Calculated properties

hybrid DFT (HSE06) gives Sc6Sb5Se [C2/m, No. 12] (remark: doubtful: it includes the strain energy of another functional's geometry) a ΔE_f of -1.25 eV atom⁻¹.